Calculated properties

optB86b-vdW on r²SCAN geometries predicts that Fe dissolved in RuSi [No. 221] (rich limits from the elemental reference phases or the onset of spontaneous vacancy formation, neglecting secondary compound phases) (remark: the same calculation in r2SCAN missed its lab check) has an equilibrium activation energy of diffusion by Si vacancies, from its most stable site (Ru-rich) of 3.34 eV and an equilibrium activation energy of diffusion by Si vacancies, from its most stable site (Si-rich) of 5.14 eV.